Computed values

compound	space group	system	method	remark	work function [eV]
monoclinic Y-Au-Al compound YAu$_{8}$Al$_{2}$	C2/m, #12	(110) surface plane, 8.1 Å thick film	HSE06	-	4.85
tetragonal MnRh$_{2}$Sb	-	(100) surface plane, 8.2 Å thick film	HSE06	-	4.39
tetragonal HfTi$_{2}$C$_{2}$N	I4mm, #107	(110) surface plane, 4.4 Å thick film	MS-PBEl	-	2.84
rhombohedral Ru-Rh compound Ru$_{5}$Rh	R32, #155	(10$\bar{1}$0) surface plane, 4.0 Å thick film	PBEsol	-	4.55
tetragonal Sc-Ag-Zn compound ScAg$_{2}$Zn	P4mm, #99	(110) surface plane, 7.0 Å thick film	HSE06	-	3.77
monoclinic Ba-Mg compound Ba$_{5}$Mg	C2/m, #12	(100) surface plane, 13.6 Å thick film	mBEEF	-	2.45
cubic ZrB$_{12}$ (zirconium boride)	Fm$\bar{3}$m, #225	(001) surface plane, 7.4 Å thick film	HSE06	-	5.49
tetragonal Ru-Ir compound RuIr$_{4}$	I4/m, #87	(100) surface plane, 9.0 Å thick film	LDA	-	5.46
monoclinic Zr$_{2}$Ti$_{3}$Si$_{4}$ (zirconium titanium silicide)	P2$_{1}$/c, #14	(010) surface plane, 6.8 Å thick film	r²SCAN	-	3.20
tetragonal Ag-Cu compound Ag$_{7}$Cu$_{3}$	P4/mmm, #123	(101) surface plane, 8.4 Å thick film	r²SCAN	-	4.23
BaInP	P4/nmm	(100) surface, 11.3 Å film	HSE06	-	3.30
Ag3O4	P21/c	(010) surface, 9.2 Å film	PBEsol	-	6.14
tetragonal Hf-Ta-Ag compound HfTaAg	P4/nmm, #129	(100) surface plane, 13.5 Å thick film	HSE06	-	3.70
cubic Li-Sc-Pd-Sn compound LiScPdSn	F$\bar{4}$3m, #216	(110) surface plane, 9.1 Å thick film	LDA	-	2.56
hexagonal Co-Pt compound CoPt$_{2}$	P$\bar{6}$2m, #189	(10$\bar{1}$0) surface plane, 12.6 Å thick film	r²SCAN	-	5.16
hexagonal Y-Pd-Sn compound Y$_{3}$Pd$_{2}$Sn$_{3}$	P$\bar{6}$2m, #189	(10$\bar{1}$0) surface plane, 19.6 Å thick film	HSE06	-	3.58
hexagonal Ag-Al compound AgAl	P6$_{3}$/m, #176	(0001) surface plane, 9.4 Å thick film	PBEsol	-	4.34
Fe3Ni	Immm	(100) surface, 8.6 Å film	PBEsol	-	4.22
W-Ag compound W$_{5}$Ag	-	(010)-oriented film, roughly 14 Å in thickness, a {100} face of the cubic parent, outermost tungsten substituted with rhenium	LDA	-	4.27
tetragonal ordered W$_{0.625}$Mo$_{0.375}$	P4/mmm, #123	(110) surface plane, 11.1 Å thick film	HSE06	-	4.78
tetragonal ordered Hf$_{1.5}$Ti$_{0.5}$Pd	P4mm, #99	(110) surface plane, 6.8 Å thick film	PBEsol	-	4.00
tetragonal Ti-Nb-Ga compound Ti$_{4}$NbGa$_{3}$	I4/mmm, #139	(100) surface plane, 4.4 Å thick film	r²SCAN	-	4.21
orthorhombic Ca-Cu-Ga compound Ca$_{2}$Cu$_{2}$Ga	Immm, #71	(100) surface plane, 8.5 Å thick film	BLYP	-	2.76
ZrCr2Al4	I4/mmm	(101) surface, 11.8 Å film	r2SCAN-L	-	4.49
tetragonal WMo$_{2}$O$_{6}$ (tungsten molybdenum oxide)	P4$_{2}$/mnm, #136	(001) surface plane, 8.1 Å thick film	r2SCAN+rVV10	-	3.29
monoclinic TaMoS$_{2}$Te$_{2}$	Pm, #6	free-standing 2D crystal, 3L	LDA	doubtful	5.08
Sc2InN	P63/mmc	(10-10) surface, 14.0 Å film	r2SCAN+SOC	-	3.40
Ni3In4	C2/m	(001) surface, 14.7 Å film	BLYP	-	3.59
Co4PtNi8	C2/m	(100) surface, 11.7 Å film	HSE12s	doubtful: the cells may be in different spin or electronic states, so their differences needn't come from the stated change	4.04
tetragonal Zr-Pd-Ag compound ZrPdAg	I4mm, #107	(110) surface plane, 4.9 Å thick film	r2SCAN+SOC	-	4.10
monoclinic V-Mo compound V$_{3}$Mo$_{8}$	C2/m, #12	(100) surface plane, 9.4 Å thick film	PBEsol	-	4.42
monoclinic In-Sn compound In$_{5}$Sn$_{2}$	C2/m, #12	(001) surface plane, 14.7 Å thick film	HSE06	-	4.05